DFT results

GdSn₃ [P4/mmm, No. 123]
functional: PBEsol+U+SOC
magnetic moment: 0.0 μ_B/atom